Compound, System, Functional, Remark, Result
Si dangling bond backed by two O and one Si near the SiO2/Si(001) interface (model 2), "0.9 Å into the amorphous SiO2 from interface 1, total charge 0, reaction: Si-H → bare Si + H on a nearby anion", HISS + transition-state theory with a kT/h prefactor, one path at one site in one model; a route with other bond changes is lower; the same calculation in HSE06 missed its lab check, "log₁₀ of the forward reaction rate (s⁻¹) including zero-point energy at 125 °C -35.2; log₁₀ of the forward reaction rate (s⁻¹) including zero-point energy at 400 °C -15.3; log10(k_reverse [s⁻¹]) at 125 °C, incl. ZPE 0.6; log10(k_reverse [s⁻¹]) at 400 °C, incl. ZPE 5.8"
Si dangling bond (Si_2O≡Si•) near the interface of the HfO2/SiO2 stack with Si(001) (model 2), "0.5 Å into the Si from interface 1, the upper (001) face of Si against SiO2, total charge +1, reaction: Si-H + H in a bond of the channel → bare Si + H2", HISS + transition-state theory with a kT/h prefactor, one path at one site in one model; the same calculation in HSE06 missed its lab check, "log₁₀ of the forward reaction rate (s⁻¹) including zero-point energy at 125 °C -3.0; log₁₀ of the forward reaction rate (s⁻¹) including zero-point energy at 400 °C 3.7; log10(k_reverse [s⁻¹]) at 125 °C, incl. ZPE 2.2; log10(k_reverse [s⁻¹]) at 400 °C, incl. ZPE 6.8"
a C dangling bond (backed by three Si) near the interface of SiO2 on the polar faces of 4H-SiC (model 4), "0.8 Å into the 4H-SiC from interface 2, the C face, (000-1), of 4H-SiC against SiO2, total charge 0, reaction: C• + H2 → C-H + H", HISS + transition-state theory with a kT/h prefactor, one path at one site in one model; the same calculation in HSE06 missed its lab check, "log₁₀ of the forward reaction rate (s⁻¹) including zero-point energy at 125 °C 8.2; log₁₀ of the forward reaction rate (s⁻¹) including zero-point energy at 400 °C 10.4; log10(k_reverse [s⁻¹]) at 125 °C, incl. ZPE 8.1; log10(k_reverse [s⁻¹]) at 400 °C, incl. ZPE 10.3"
a regular Si-O bond near the interface of amorphous SiO2 on amorphous InGaZnO4 (model 2), "2.1 Å into the amorphous SiO2 from interface 1, total charge 0, reaction: Si-O + H2O → Si-OH + H-O", r²SCAN+rVV10 + transition-state theory with a kT/h prefactor, one path at one site in one model; may include a change elsewhere in the stack; not checked against measurements, "log₁₀ of the forward reaction rate (s⁻¹) including zero-point energy at 125 °C -8.1; log₁₀ of the forward reaction rate (s⁻¹) including zero-point energy at 400 °C 0.7; log10(k_reverse [s⁻¹]) at 125 °C, incl. ZPE -1.4; log10(k_reverse [s⁻¹]) at 400 °C, incl. ZPE 4.7"
Si dangling bond back-bonded to two O atoms and one Si atom near the SiO2/Si0.75Ge0.25(110) interface (Si0.75Ge0.25 strained to Si), "1.4 Å into the amorphous SiO2 from interface 1, total charge 0, reaction: Si-H + H′2 → Si-H′ + HH′", HSE06 + transition-state theory with a kT/h prefactor, one path at one site in one model; this method missed its lab check, "log₁₀ of the forward reaction rate (s⁻¹) including zero-point energy at 125 °C -11.5; log₁₀ of the forward reaction rate (s⁻¹) including zero-point energy at 400 °C -1.3; log10(k_reverse [s⁻¹]) at 125 °C, incl. ZPE -17.7; log10(k_reverse [s⁻¹]) at 400 °C, incl. ZPE -5.0"
DB_Si (Ge2O back-bond configuration) near the Si0.75Ge0.25(001)/SiO2/HfO2 interface (Si0.75Ge0.25 at the in-plane lattice constant of Si), "0.4 Å into the Si0.75Ge0.25 from interface 4, the lower (001) face of Si0.75Ge0.25 against SiO2, total charge 0, reaction: Si-F + H2O → Si-OH + HF", HISS + transition-state theory with a kT/h prefactor, one path at one site in one model; the molecule starts bonded to another atom; not checked against measurements, log₁₀ of the forward reaction rate (s⁻¹) including zero-point energy at 125 °C -18.6; log₁₀ of the forward reaction rate (s⁻¹) including zero-point energy at 400 °C -5.5